First-principles data

When Li3PdGa3Sn2 [P-62m] is calculated with PET-MAD-S 1.6 (machine-learned potential), the K0 is 51 GPa. We ran PBEsol on Cr3Te2Se2 [C2/m] and found that its K0 is 50 GPa.